DFT results

HSE run on rhombohedral In3Al2AsSb4 [R3m] finished: enthalpy of formation = -0.27 eV atom⁻¹
HSE run on trigonal W3TiV2C6 [P3m1] finished: enthalpy of formation = -0.22 eV atom⁻¹
r²SCAN run on monoclinic CsHSe [P21/m] finished: enthalpy of formation = -0.85 eV atom⁻¹ [experimental value: CsHSe (Pm-3m): formation enthalpy = -36.7 kcal/mol (298 K)]
HSE run on rhombohedral rubidium dibromoiodide [R-3m] finished: enthalpy of formation = -1.06 eV atom⁻¹
r2SCAN+SOC run on A15 Nb3Te finished: enthalpy of formation = -0.23 eV atom⁻¹
SevenNet-0 (machine-learned potential) run on rhombohedral calcium hexafluoroplumbate [R-3] (remark: doubtful: it relaxed to a cell whose proportions differ from the given one's by over 8%) finished: enthalpy of formation = -2.67 eV atom⁻¹
GGA-PBEsol run on Sr3VO4 [P2/c] finished: enthalpy of formation = -2.41 eV atom⁻¹
r2SCAN+D3(BJ) run on orthorhombic GaAlTeS2 [Cmc21] finished: enthalpy of formation = -0.81 eV atom⁻¹
r2SCAN-L run on Hf2CoPtGe2 [P3m1] finished: enthalpy of formation = -0.69 eV atom⁻¹
GGA-PBEsol run on B5N2SbPAs [Cm] finished: enthalpy of formation = 0.02 eV atom⁻¹
r²SCAN run on Ba2Y2Ag2S4TeSe [Amm2] finished: enthalpy of formation = -1.79 eV atom⁻¹
SevenNet-l3i5 (machine-learned potential) run on orthorhombic Nb5Al [Cmmm] finished: enthalpy of formation = -0.08 eV atom⁻¹
RPA@r2SCAN run on orthorhombic Nb2NiSi2 [Immm] finished: enthalpy of formation = -0.68 eV atom⁻¹
HSE06+D3(BJ) run on trigonal Hg3Ga3S3Te2Se [P31m] finished: enthalpy of formation = -0.33 eV atom⁻¹
optPBE-vdW run on orthorhombic ZrTiW2N2 [Amm2] finished: enthalpy of formation = -0.72 eV atom⁻¹
vdW-DF-C09 run on tetragonal RbKAg2Se2 [P4mm] finished: enthalpy of formation = -0.72 eV atom⁻¹
GGA-PBEsol run on HfNb2Al [P4/mmm] finished: enthalpy of formation = -0.11 eV atom⁻¹
HSE run on triclinic VMoNi10 [P-1] finished: enthalpy of formation = 0.07 eV atom⁻¹
r²SCAN run on tetragonal ZrHfGe2Sb2 [P4mm] finished: enthalpy of formation = -0.59 eV atom⁻¹
HSE run on tetragonal BaMg2AgIn [I4mm] finished: enthalpy of formation = -0.27 eV atom⁻¹
PET-MAD-S 1.6 (machine-learned potential) run on tetragonal Fr2AsCl5 [I4mm] finished: enthalpy of formation = -1.60 eV atom⁻¹
PET-OMat-S (machine-learned potential) run on Cs2AuSb [Cmcm] finished: enthalpy of formation = -0.53 eV atom⁻¹
r²SCAN run on trigonal ordered Cd0.75Zn0.25S [P3m1] finished: enthalpy of formation = -0.84 eV atom⁻¹
PET-OMat-S (machine-learned potential) run on rhombohedral KRb2TlCl6 [R-3] finished: enthalpy of formation = -1.65 eV atom⁻¹
GGA-PBEsol run on Zr3Ti3C4 [C2] finished: enthalpy of formation = -0.65 eV atom⁻¹
PET-MAD-S 1.6 (machine-learned potential) run on orthorhombic ordered Mg0.5Hg0.5Te [Pmn21] finished: enthalpy of formation = -0.65 eV atom⁻¹
LDA run on ZrCuGeSi [P4/nmm] finished: enthalpy of formation = -0.60 eV atom⁻¹
optB86b-vdW run on tetragonal Ti2PtAg [P4/mmm] finished: enthalpy of formation = -0.41 eV atom⁻¹
revTPSS run on monoclinic Sr2CaSSe2 [C2/c] (remark: doubtful: it includes the strain energy of another functional's geometry) finished: enthalpy of formation = -2.19 eV atom⁻¹
GGA-PBEsol run on orthorhombic CaSnS3 [Pnma] finished: enthalpy of formation = -1.06 eV atom⁻¹
PET-OMat-S (machine-learned potential) run on orthorhombic Mg5CdTeS2Se3 [Pmm2] finished: enthalpy of formation = -1.05 eV atom⁻¹
HSE run on CsNaGe2F6 [Pm] finished: enthalpy of formation = -2.49 eV atom⁻¹